First-principles data

Task: estimate the r²SCAN result for MoPtSi (space group Pnma, No. 62).
Answer: calculated density 12.24 g/cc, nearest-neighbor distance averaged over all atoms 2.391 Å, unit-cell parameter a 6.029 Å, lattice parameter b 3.973 Å, lattice parameter c 7.229 Å and average distance from Pt to its 4 nearest neighbors 2.436 Å